Calculated properties

Q: What does optB88-vdW give for Br at the Te position (BrTe) in Co2AuTe4 (cobalt gold telluride) (I4_1/amd, tetragonal) (site fraction 1/16)?
A: The density of states N(E) averaged over approximately EF ± 0.4 eV is 0.452 states/eV per atom.

Q: What does TPSSh give for Cs substituting for Rb (12-fold site) in Rb3ErP2O8 (P-3m1) (16.7% Cs) (remark: doubtful)?
A: The theoretical largest energy gap near the Fermi level is 2.565 eV.

Q: What does r2SCAN give for I substituting for Te (site 2 of 3) in Sc3SiTe2 (C2/m) (1 in 12)?
A: The ΔE_sub is 0.8 eV.

Q: What does r2SCAN give for intermetallic TiAgIn (C2/m, monoclinic)?
A: The density of states N(E) averaged over approximately EF ± 0.2 eV is 0.447 states/eV per atom, the spin polarisation near the Fermi level is 21.43 % and the max. atomic spin moment ms is 0.965 Bohr magnetons.